Calculated properties

| compound | space group | functional | result |
|---|---|---|---|
| tetragonal SnZrBa$_2$O$_6$ | P4/mmm, no. 123 | MACE-MPA-0 (machine-learned potential) | Hill-averaged shear modulus G$_H$ 82.26 GPa; Hill Young's modulus E$_H$ 206.5 GPa; C11 259.5 GPa; C12 78.11 GPa; C13 80.86 GPa; C33 267.4 GPa |
| MoSSe | P-3m1 | r2SCAN+rVV10 | Hill-averaged shear modulus G$_H$ 29.54 GPa; Hill Young's modulus E$_H$ 74.35 GPa; C11 203.4 GPa; C12 54.35 GPa; C13 14.43 GPa |
| WMoSi4 | P2 | PET-OMAD-S (machine-learned potential) | Hill-averaged shear modulus G$_H$ 134.6 GPa; Hill Young's modulus E$_H$ 332.2 GPa |
| tetragonal PdTaGe | P4/nmm, no. 129 | PET-MAD-S 1.6 (machine-learned potential) | Hill-averaged shear modulus G$_H$ 19.62 GPa; Hill Young's modulus E$_H$ 56.45 GPa; C11 167.3 GPa; C12 155.7 GPa; C13 109.3 GPa; C33 316.9 GPa |